Computed values

[r2SCAN+rVV10] FeSi-type ZrSb: formation energy per atom = -0.84 eV per atom
[r2SCAN+rVV10] Bi2InSe4I [R3m]: formation energy per atom = -0.51 eV per atom